Calculated properties

* V3Ag2 [Fmmm]: PBEsol (remark: doubtful: it relaxed to a cell whose proportions differ from the given one's by over 8%) electronic density of states near the Fermi level (within about 0.4 eV) 0.829 states/eV per atom
* Ga4Al4N7As [Cm], B substituting for Al (site 1 of 4), 1 in 8: PBEsol (remark: doubtful: this method may have relaxed the cell to another structure than the given one) electronic density of states near the Fermi level (within about 0.4 eV) 0.053 states/eV per atom